First-principles data

At the PBEsol, with the gap widened to HSE06's level, TlScSe2 (R-3m) (carriers: electrons) shows a high-frequency dielectric constant with the band gap corrected to the HSE06 value of 9.2 and a static dielectric constant with the band gap corrected to the HSE06 value of 29.6.
At the PBEsol, with the gap widened to HSE06's level, B1 BaO (carriers: electrons) shows a high-frequency dielectric constant with the band gap corrected to the HSE06 value of 3.7 and a static dielectric constant with the band gap corrected to the HSE06 value of 158.8.
At the PBEsol, with the gap widened to HSE06's level, SiBCP (P3m1) (carriers: electrons) shows a high-frequency dielectric constant with the band gap corrected to the HSE06 value of 7.9 and a static dielectric constant with the band gap corrected to the HSE06 value of 9.6.
At the PBEsol, with the gap widened to HSE06's level, Rb4Au3Cl (Im-3m) (carriers: holes) shows a high-frequency dielectric constant with the band gap corrected to the HSE06 value of 4.8 and a static dielectric constant with the band gap corrected to the HSE06 value of 12.0.
According to PBEsol, with the gap widened to HSE06's, AgI (P63mc) has a high-frequency dielectric constant with the band gap corrected to the HSE06 value of 4.9 and a static dielectric constant with the band gap corrected to the HSE06 value of 8.5.
At the PBEsol, with the gap widened to HSE06's level, Zn2GeSiAs4 (I-4) (carriers: electrons) shows a high-frequency dielectric constant with the band gap corrected to the HSE06 value of 11.6 and a static dielectric constant with the band gap corrected to the HSE06 value of 13.3.
At the PBEsol, with the gap widened to HSE06's level, BaMgZnP2 (P3m1) (carriers: electrons) shows a high-frequency dielectric constant with the band gap corrected to the HSE06 value of 9.1 and a static dielectric constant with the band gap corrected to the HSE06 value of 18.1.
At the PBEsol, with the gap widened to HSE06's level, WSeS (P-3m1) (carriers: holes) shows a high-frequency dielectric constant with the band gap corrected to the HSE06 value of 11.5 and a static dielectric constant with the band gap corrected to the HSE06 value of 11.6.